Simulation summary

We ran PBEsol on In7NAs6 (R3m) and found that its E_form is -0.07 eV per atom.